crystal & case & functional & remark & quadrupole coupling C_Q of ¹¹⁵In [MHz] & field-gradient asymmetry η \\
\hline
low-density amorphous InGaZnO₄ (5.53 g/cm³) & In atom (with a share of the trapped electrons; neighbours O at 2.05, 2.14 and 2.18 Å; nearest metal In at 2.93 Å; 2.65 Å from the defect) at an O vacancy holding one H (charge -1; as H on metal; the missing O was bonded to 3 In and 1 Ga; nearest metals Ga at 2.0 Å, In at 2.2 Å, In at 2.3 Å, In at 2.7 Å and In at 3.0 Å) & DFT-r2SCAN & such values missed their lab check, which had only other elements; a learned potential made the glass; metals trap two of the electrons, and in HSE06 such forms are almost never as stable as charge +1 & 183 & 0.65 \\